| Formula | System | Theory | Remark | Result |
|---|---|---|---|---|
| GeS$_2$ in the amorphous state | reaction Ge-S + H2 → Ge-H + H-S of one molecule with one Ge-S bond, scission of a representative 2.22 Å bond, with 4 S around the attacked germanium and 2 Ge subtending 106° at the leaving sulfur | r2SCAN+rVV10 | this method missed its lab check on reaction energies; a learned potential made the glass | free energy of reaction (each gas at 1 bar, 25 °C) 0.85 eV; free energy of reaction (each gas at 1 bar, 400 °C) 1.29 eV; free energy of reaction (each gas at 1 bar, 900 °C) 1.87 eV |
| B- and P-doped silica glass with B:P:Si = 3:2:14 (simulated as Si$_{28}$B$_6$P$_4$O$_{75}$) | reaction P-O + CH3OH → P-OCH3 + H-O of one molecule with one P-O bond, attack on P with 4 O ligands, at one bond of length 1.58 Å selected for a low TS, leaving O attached to 1 P and 1 Si at 137° relative to the bond | r2SCAN+rVV10 | this method missed its lab check on reaction energies; the glass is a bond-switching model | free energy of reaction (each gas at 1 bar, 25 °C) -0.06 eV; free energy of reaction (each gas at 1 bar, 400 °C) 0.59 eV; free energy of reaction (each gas at 1 bar, 900 °C) 1.40 eV |
| amorphous SiBCN containing 8 atomic percent hydrogen (modeled as Si$_{28}$B$_{24}$N$_{54}$C$_8$H$_{10}$) | reaction Si-C + CH3OH → Si-OCH3 + H-C of one molecule with one Si-C bond, attack on Si bonded to 2 N and 2 C, cleaving one typical 1.9 Å bond to C that carries 2 B and 2 Si, at 95°, 115° and 130° to that bond | r2SCAN+rVV10 | this method missed its lab check on reaction energies; the glass is a bond-switching model; other bonds change too; this glass's gap and easiest reactions may be those of defects; the attacked bond doesn't fully break | free energy of reaction (each gas at 1 bar, 25 °C) 3.11 eV; free energy of reaction (each gas at 1 bar, 400 °C) 3.89 eV; free energy of reaction (each gas at 1 bar, 900 °C) 4.89 eV |
| Zr$_2$Al$_2$O$_7$ in the amorphous state | reaction Zr-O + HCl → Zr-Cl + H-O of one molecule with one Zr-O bond, one representative bond of length 2.17 Å between the attacked Zr (bound to 8 O) and the departing O (bound to 1 Al and 2 Zr, at 97° and 112° to the bond) | r2SCAN+rVV10 | this method missed its lab check on reaction energies; a learned potential made the glass; other bonds change too; the search is unsure in glasses with a metal; the molecule splits at another bond first; the attacked bond doesn't fully break | free energy of reaction (each gas at 1 bar, 25 °C) 2.83 eV; free energy of reaction (each gas at 1 bar, 400 °C) 3.47 eV; free energy of reaction (each gas at 1 bar, 900 °C) 4.29 eV |
| Nb$_2$O$_5$ in the amorphous state | reaction Nb-O + HBr → Nb-Br + H-O of one molecule with one Nb-O bond, single 2.09 Å bond picked for low TS energy, attacked Nb 5-fold coordinated by O, leaving O 2-fold coordinated by Nb, bond angle at that O 127° | r2SCAN+rVV10 | this method missed its lab check on reaction energies; a learned potential made the glass; other bonds change too; the search is unsure in glasses with a metal; the molecule falls apart with no barrier; the attacked bond doesn't fully break | free energy of reaction (each gas at 1 bar, 25 °C) -0.52 eV; free energy of reaction (each gas at 1 bar, 400 °C) 0.06 eV; free energy of reaction (each gas at 1 bar, 900 °C) 0.81 eV |
| GeSe$_2$ in the amorphous state | reaction Ge-Se + HF → Ge-F + H-Se of one molecule with one Ge-Se bond, single 2.44 Å bond picked for low TS energy, attacked Ge 2-fold coordinated by Se, leaving Se 2-fold coordinated by Ge, bond angle at that Se 94° | r2SCAN+rVV10 | this method missed its lab check on reaction energies; a learned potential made the glass; the attacked bond doesn't fully break | free energy of reaction (each gas at 1 bar, 25 °C) 0.42 eV; free energy of reaction (each gas at 1 bar, 400 °C) 0.90 eV; free energy of reaction (each gas at 1 bar, 900 °C) 1.50 eV |
| amorphous SrTiO3 | reaction Sr-O + HCl → Sr-Cl + H-O of one molecule with one Sr-O bond, at one 2.66 Å bond picked for a low transition state, with the attacked Sr bonded to 7 O, and the leaving O to 1 Ti and 3 Sr at angles of 81°, 107° and 136° to the bond | r2SCAN+rVV10 | this method missed its lab check on reaction energies; a learned potential made the glass; other bonds change too; the search is unsure in glasses with a metal; the molecule falls apart with no barrier | free energy of reaction (each gas at 1 bar, 25 °C) -1.41 eV; free energy of reaction (each gas at 1 bar, 400 °C) -0.82 eV; free energy of reaction (each gas at 1 bar, 900 °C) -0.06 eV |
| silicon-rich hydrogenated amorphous silicon nitride (SiN:H) with 13% H (modelled as Si52N56H16) | reaction Si-H + H2 → Si-H + H2 of one molecule with one Si-H bond, at one 1.5 Å bond picked for a low transition state, with the attacked Si bonded to 1 H, 1 N and 2 Si, and the leaving H to 1 Si | r2SCAN+rVV10 | this method missed its lab check on reaction energies; the glass is a bond-switching model; an exchange, so it measures only a rearrangement of the glass; the search may have missed a lower form | free energy of reaction (each gas at 1 bar, with the by-product removed to the gas, 25 °C) 0.00 eV; free energy of reaction (each gas at 1 bar, with the by-product removed to the gas, 400 °C) 0.00 eV; free energy of reaction (each gas at 1 bar, with the by-product removed to the gas, 900 °C) 0.00 eV |
| HfAl$_2$O$_5$ in the amorphous state | reaction Al-O + HCl → Al-Cl + H-O of one molecule with one Al-O bond, attack on Al bonded to 4 O, cleaving one typical 1.85 Å bond to O that links 3 Al, at 119° and 121° to that bond | r2SCAN+rVV10 | this method missed its lab check on reaction energies; a learned potential made the glass; other bonds change too; the search is unsure in glasses with a metal; the molecule falls apart with no barrier; includes a lasting rearrangement of the glass | free energy of reaction (each gas at 1 bar, 25 °C) 2.33 eV; free energy of reaction (each gas at 1 bar, 400 °C) 2.94 eV; free energy of reaction (each gas at 1 bar, 900 °C) 3.72 eV |
| HfSiO$_4$ in the amorphous state | reaction Hf-O + CH3OH → Hf-OCH3 + H-O of one molecule with one Hf-O bond, attack at Hf in 6-fold O coordination, leaving O attached to 1 Si and 1 Hf with a bond angle of 142°, at one 1.98 Å bond selected for a low-energy TS | r2SCAN+rVV10 | this method missed its lab check on reaction energies; a learned potential made the glass; other bonds change too; the search is unsure in glasses with a metal; the attacked bond doesn't fully break | free energy of reaction (each gas at 1 bar, 25 °C) -0.64 eV; free energy of reaction (each gas at 1 bar, 400 °C) 0.11 eV; free energy of reaction (each gas at 1 bar, 900 °C) 1.06 eV |
| amorphous Ta2O5 | reaction Ta-O + CH3OH → Ta-OCH3 + H-O of one molecule with one Ta-O bond, at one 2.11 Å bond picked as typical, with the attacked Ta bonded to 6 O, and the leaving O to 3 Ta at angles of 104° and 127° to the bond | r2SCAN+rVV10 | this method missed its lab check on reaction energies; a learned potential made the glass; other bonds change too; the search is unsure in glasses with a metal; the attacked bond doesn't fully break; includes a lasting rearrangement of the glass | free energy of reaction (each gas at 1 bar, 25 °C) 2.16 eV; free energy of reaction (each gas at 1 bar, 400 °C) 2.93 eV; free energy of reaction (each gas at 1 bar, 900 °C) 3.92 eV |
| BSG (Si$_{30}$B$_8$O$_{72}$, B:Si = 4:15) | reaction Si-O + HCl → Si-Cl + H-O of one molecule with one Si-O bond, scission of a representative 1.62 Å bond, with 4 O around the attacked silicon and 2 Si subtending 151° at the leaving oxygen | r2SCAN+rVV10 | this method missed its lab check on reaction energies; the glass is a bond-switching model | free energy of reaction (each gas at 1 bar, 25 °C) 1.73 eV; free energy of reaction (each gas at 1 bar, 400 °C) 2.32 eV; free energy of reaction (each gas at 1 bar, 900 °C) 3.06 eV |